compound, symmetry, theory, remark, alloy formation enthalpy from the Fm-3m parent compounds Ba2LuAsO6 and Sr2LuAsO6 [meV/atom]
BaSrLuAsO6, F-43m, GGA-PBEsol, doubtful: the cell and its end members may not have kept one structure, 4.236